Simulation summary

formula & symmetry & method & ΔH$_f$ [eV atom⁻¹] \\
\hline
CdSnS$_2$ & No. 62 & DFT (r2SCAN) & -0.6 \\